Computed values

compound & space group & case & theory & remark & result \\
\hline
4H-SiC & - & nitrogen atom occupying a carbon lattice site complexed with a carbon monovacancy (N(C)–V(C)), 4H, q = -1, sites: C (4 Si at 1.89 Å) and C (4 Si at 1.88–1.90 Å) & r²SCAN & - & Bader charge of Si (one atom 1.2 Å from the defect's centre) 1.44 e; Bader charge of Si (one atom 2.0 Å from the defect's centre) 2.80 e; Bader charge of Si (mean over 2 atoms 2.4 Å from the defect's centre) 1.74 e; Bader charge of C (mean over 2 atoms 2.7 Å from the defect's centre) -2.60 e; Bader charge of Si (mean over 2 atoms 2.9 Å from the defect's centre) 2.81 e; Bader charge of Si (one atom 3.4 Å from the defect's centre) 1.71 e \\
α-cristobalite SiO2(101) with 4.9 Si-H per nm² & - & surface Si atom (bonded to 4 O; 1.0 Å below the surface's top heavy atom; one of 4 alike) & r2SCAN on r2SCAN+rVV10 geometries & - & Bader charge of Si (ground state) 3.23 e; Bader charge of Si (with the core hole, counting its charge) 3.52 e \\
a-Si₃N₄ surface at coverages of 4.3 nm⁻² for NH₂ and 4.3 nm⁻² for NH & - & surface Si atom (bonded to 4 N; 3.5 Å below the adsorbate-free surface's top heavy atom) beside reacted InMe3 (split into C2H6In (on N) and CH3 (on Si)), coverage 0.86 × 10¹⁴ cm⁻² & r2SCAN on r2SCAN+rVV10 geometries & one small patch, and a learned potential made the glass; the surface is metastable, as it has a lower form; other products may be lower & Bader charge of Si (ground state) 3.06 e; Bader charge of Si (with the core hole, counting its charge) 2.97 e \\
bare Ge(100), with buckled dimers (p(2×2)) & - & Si atom (in H2ISi; bonded to 2 H and I, and to Ge of the surface) of reacted SiH2I2 (split into H2ISi (on Ge) and I (on Ge)), coverage 0.78 per nm² & r2SCAN on r2SCAN+rVV10 geometries & other products may be lower & Bader charge of Si (ground state) 1.78 e \\
clean Si(100)-p(2×2) with buckled dimers & - & surface Si atom (bonded to 3 Si, and to I of the adsorbate; 0.5 Å below the adsorbate-free surface's top heavy atom) beside intact adsorbed SiH2I2, coverage 0.85 × 10¹⁴ cm⁻² & r2SCAN on r2SCAN+rVV10 geometries & at best metastable, as a reacted form is lower & Bader charge of Si (ground state) -0.15 e; Bader charge of Si (with the core hole, counting its charge) -0.95 e \\
α-Al₂O₃ (0001) (hydroxylated, bridging OH: 15.3 nm⁻²) & - & Si atom (bonded to 2 Cl, and to O of the surface) of intact adsorbed SiCl2, coverage 0.73 × 10¹⁴ cm⁻² & r2SCAN on r2SCAN+rVV10 geometries & - & Bader charge of Si (ground state) 1.59 e; Bader charge of Si (with the core hole, counting its charge) 1.51 e; adsorbate's gain of Bader electrons with the core hole (which overstates the charge transfer) 0.34 \\
clean (010)-oriented NiSi surface (Pnma convention, b shorter than a and c) & - & surface Si atom (bonded to 4 Ni and Si; level with the surface's top heavy atom; one of 4 alike) & r2SCAN on r2SCAN+rVV10 geometries & the thin slab distorts; the surface is metastable, as it has a lower form & Bader charge of Si (ground state) 0.31 e; Bader charge of Si (with the core hole, counting its charge) -0.45 e \\
Ru(0001) slab with an ordered (2×2) overlayer of O adatoms in threefold hcp positions (¼ monolayer) & - & Si atom (in Cl4Si2; bonded to 2 Cl and Si, and to 2 Ru of the surface) of reacted Si2Cl6 (split into Cl4Si2 (on O and Ru) and 2 × Cl (on Ru)), coverage 0.99 × 10¹⁴ cm⁻² & r2SCAN on r2SCAN+rVV10 geometries & other products may be lower & Bader charge of Si (ground state) 1.55 e; Bader charge of Si (with the core hole, counting its charge) 0.41 e; adsorbate's gain of Bader electrons with the core hole (which overstates the charge transfer) 1.15 \\
ZnGaInO₄ & P2/m, #10 & silicon atom occupying a gallium lattice site complexed with an indium monovacancy (Si(Ga)–V(In)), Ga and Zn ordered in rows, charge -2, on the In site with 6 O at 2.15 to 2.21 Å, atom: Si with 4 O at 1.62 to 1.68 Å, part of the defect & r²SCAN & - & Bader charge of Si (ground state) 3.20 e \\
adsorbate-free Rh(111) & - & Si atom (in BrSi; bonded to Br, and to 3 Rh of the surface) of reacted SiBr4 (split into BrSi (on Rh) and 3 × Br (on Rh)), coverage 1.01 × 10¹⁴ cm⁻² & r2SCAN on r2SCAN+rVV10 geometries & other products may be lower & Bader charge of Si (ground state) 1.58 e; Bader charge of Si (with the core hole, counting its charge) 0.46 e; adsorbate's gain of Bader electrons with the core hole (which overstates the charge transfer) 1.79 \\
bare NiAl(110) & - & Si atom (bonded to H and N, and to 2 Ni of the surface) of intact adsorbed SiH3(NEt2), coverage 1.08 per nm² & r2SCAN on r2SCAN+rVV10 geometries & - & Bader charge of Si (ground state) 1.98 e; Bader charge of Si (with the core hole, counting its charge) 0.90 e; adsorbate's gain of Bader electrons with the core hole (which overstates the charge transfer) 1.61 \\
CoSi₂(111) without adsorbates, its outer trilayer consisting of one Co plane between two Si planes & - & surface Si atom (bonded to H, 3 Co and 2 Si; level with the adsorbate-free surface's top heavy atom) beside reacted SiH4 (split into SiH3 (on Co) and H (on Co and Si)), coverage 0.91 × 10¹⁴ cm⁻² & r2SCAN on r2SCAN+rVV10 geometries & other products may be lower & Bader charge of Si (ground state) 0.88 e; Bader charge of Si (with the core hole, counting its charge) -0.19 e \\
Mo₂N & I4₁/amd, #141 & Siᵢ diffusion & r²SCAN & - & Bader charge of Si (in the lowest state) -0.12 e; magnetic moment of Si (in the lowest state) 0.0 μB; relaxation volume (in the lowest state) 17.5 Å³; shortest Si-Mo distance (in the lowest state) 2.26 Å; shortest Si-N distance (in the lowest state) 2.86 Å \\
Ta & Im-3m & Si migration by the vacancy mechanism, on Ta's site, paired with a vacancy of Ta & r²SCAN & - & Bader charge of Si (in the lowest state) -1.24 e; magnetic moment of Si (in the lowest state) 0.0 μB; relaxation volume (in the lowest state) -13.2 Å³; shortest Si-Ta distance (in the lowest state) 2.79 Å \\
AlN & - & boron atom occupying an aluminum lattice site complexed with a silicon atom occupying an aluminum lattice site (B(Al)–Si(Al)), charge +1, atom: Si with 4 N at 1.72 to 1.79 Å, part of the defect & r²SCAN & - & Bader charge of Si (ground state) 3.02 e \\
hydroxylated monoclinic HfO₂(-111) surface (2.3 terminal OH/nm², 2.3 bridging OH/nm²) & - & Si atom (bonded to 3 H and Si) of intact adsorbed Si2H6, coverage 0.76 × 10¹⁴ cm⁻² & r2SCAN on r2SCAN+rVV10 geometries & - & Bader charge of Si (ground state) 1.99 e; Bader charge of Si (with the core hole, counting its charge) 0.89 e; adsorbate's gain of Bader electrons with the core hole (which overstates the charge transfer) 0.20 \\
adsorbate-free W(110) & - & Si atom (in C6H17N3Si; bonded to 3 N, and to 2 W of the surface) of reacted SiH(NMe2)3 (split into C6H18N3Si (on W) and H (on W)), coverage 0.88 × 10¹⁴ cm⁻² & r2SCAN on r2SCAN+rVV10 geometries & other products may be lower & Bader charge of Si (ground state) 2.10 e; Bader charge of Si (with the core hole, counting its charge) 1.56 e; adsorbate's gain of Bader electrons with the core hole (which overstates the charge transfer) 1.14 \\
bare C54-TiSi2(001) & - & Si atom (bonded to H and 3 C) of intact adsorbed SiHMe3, coverage 0.64 per nm² & r2SCAN on r2SCAN+rVV10 geometries & the thin slab distorts; the surface is metastable, as it has a lower form; at best metastable, as a reacted form is lower & Bader charge of Si (ground state) 2.76 e; Bader charge of Si (with the core hole, counting its charge) 1.75 e; adsorbate's gain of Bader electrons with the core hole (which overstates the charge transfer) 0.38 \\
sinoite (Si₂N₂O) & - & oxygen antisite on the nitrogen site complexed with a nitrogen monovacancy (O(N)–V(N)), charge -2, atom: Si with 1 O at 1.67 Å, 2 N at 1.75 to 1.81 Å and 1 Si at 2.36 Å, 2.7 Å from the defect & r²SCAN & the vacancy's electrons may be shared out unevenly & Bader charge of Si (ground state) 1.83 e; change in the Bader charge of Si (from the perfect crystal) -1.30 e \\
NbN & P-6m2 & Si migration by the vacancy mechanism, on N's site, paired with a vacancy of N & r²SCAN & - & Bader charge of Si (at the transition state) -0.24 e; magnetic moment of Si (at the transition state) 0.02 μB; relaxation volume (at the transition state) 12.9 Å³; shortest Si-N distance (at the transition state) 2.06 Å; shortest Si-Nb distance (at the transition state) 2.33 Å \\
TiN(001)/amorphous HfO₂/TiN(001) with an excess of 5.2 O atoms nm⁻² & - & added Si atom (bonded to 2 O at 1.66 to 1.68 Å and 2 N at 1.74 to 1.77 Å; 0.9 Å outside the electrode's outer plane) at Si on Ti's site (0.9 Å outside the electrode's outer plane) in a stack & r²SCAN & one small model of the interface; the stack has a lower, rebuilt form; includes a wider rearrangement of the stack; atoms move off their sites & Bader charge of Si (ground state) 3.22 e \\
Ru(0001)/amorphous SiO₂/Ru(0001) with an excess of 1.1 O atoms nm⁻² & - & Si atom (bonded to 3 O at 1.65 to 1.73 Å and 1 Ru at 2.34 Å; 2.1 Å into the amorphous SiO2 from the electrode's outer plane) in a stack & r²SCAN & one small model of the interface & Bader charge of Si (ground state) 2.45 e; gain of electrons on the atom with a core hole (in the bands within about 1 eV of the Fermi level) 0.02 \\
adsorbate-free Mo(110) & - & Si atom (in C3H7Si; bonded to C, and to 4 Mo of the surface) of reacted Si(nPr)Cl3 (split into C3H7Si (on Mo) and 3 × Cl (on Mo)), coverage 0.89 × 10¹⁴ cm⁻² & r2SCAN on r2SCAN+rVV10 geometries & other products may be lower & Bader charge of Si (ground state) 0.42 e; Bader charge of Si (with the core hole, counting its charge) -0.32 e; adsorbate's gain of Bader electrons with the core hole (which overstates the charge transfer) 1.38 \\
bare monoclinic-phase ZrO₂ (-111) substrate & - & Si atom (in F3Si; bonded to 3 F, and to O of the surface) of reacted SiF4 (split into F3Si (on O and Zr) and F (on Zr)), coverage 0.75 × 10¹⁴ cm⁻² & r2SCAN on r2SCAN+rVV10 geometries & other products may be lower & Bader charge of Si (ground state) 3.25 e; Bader charge of Si (with the core hole, counting its charge) 3.55 e; adsorbate's gain of Bader electrons with the core hole (which overstates the charge transfer) 0.34 \\
0.25 ML O(fcc)/Ir(111)-(2×2) & - & Si atom (in HISi; bonded to H and I, and to O and Ir of the surface) of reacted SiH2I2 (split into HISi (on Ir and O), OH (with O from the slab, with no bond to the surface) and I (on Ir)), coverage 0.98 × 10¹⁴ cm⁻² & r2SCAN on r2SCAN+rVV10 geometries & other products may be lower & Bader charge of Si (ground state) 2.36 e; Bader charge of Si (with the core hole, counting its charge) 1.43 e; adsorbate's gain of Bader electrons with the core hole (which overstates the charge transfer) 1.43 \\